First-principles data

Crystal  System  Method  Remark  Result
a-Al2O3/(-201) β-Ga2O3 heterostructure  O atom (bonded to 1 H at 0.96 Å and 3 Ga at 2.02 to 2.10 Å; bonded to the added H; 1.4 Å into the β-Ga2O3 from the interface) at an O vacancy with added 2 H (charge +2; 0.6 Å into the amorphous Al2O3 from the interface) in a stack  r2SCAN ΔSCF on HSE06 geometries  atoms' shifts narrowly missed their lab check; one small model of the interface; the glass has partly ordered; atoms move off their sites  ΔBE (O 1s, same atom, with defect minus without) 1.91 eV
(V_S + 2H) defect near the interface of amorphous HfO2 with a WS2 monolayer  1.5 Å into the monolayer WS2 from interface 1  HSE06+D3(BJ)  one site in one model; its depth differs with its charge; this method missed its lab check  Fermi level at the 0/-1 charge-state crossover, relative to the monolayer WS2 VBM 2.00 eV